Calculated properties

| Crystal | Space group | Case | Theory | Result |
|---|---|---|---|---|
| Pb2SeTe | C2/m | - | PBEsol | minimum distance between any two atoms 3.071 Å |
| In2SeS | P63mc | sheet, 1 layer | PBE+D3(BJ) | mean NN distance 2.597 Å; geometric thickness (center to center of the outermost atoms) 5.287 Å; length of lattice vector a 3.944 Å |
| MnS | R-3m | Cu substituting for Mn, 1 in 14 | r2SCAN+rVV10 | total spin moment m_s of the cell 4 μ_B; max. atomic spin moment m_s 4.319 μ_B |
| CaF2-type platinum dialuminide | - | neutral Pt-site vacancy, 48-atom cell, Al-rich | PBEsol | formation energy 0.94 eV |